Calculated properties

## SnHg3Se4 in Pmn21, No. 31
DFT (PBEsol) results
volume: 31 Å³ per atom

## KGdS2 in R-3m, No. 166, neutral Gd monovacancy, 28-atom cell, from the pure elements
DFT (r2SCAN) results
remark: doubtful: the run may have ended in a false, metastable or unconverged electronic or spin state
formation energy: 10.8 eV

## HgZnSSe in Cm, No. 8, neutral Hg monovacancy (site 2 of 3), 48-atom cell, from the pure elements
PET-OMat-S+D3(BJ) (machine-learned potential) results
formation energy: 1.0 eV

## Ir2Si in Pnma, No. 62, (0 1 0)-oriented surface, 8.0 Å film
hybrid DFT (HSE06) results
remark: doubtful: it includes the strain energy of another functional's geometry
surface energy: 2.6 J/m²